Calculations on FeCoB in Fmmm with revPBE yield a computed VBM–CBM gap of 0.00 eV.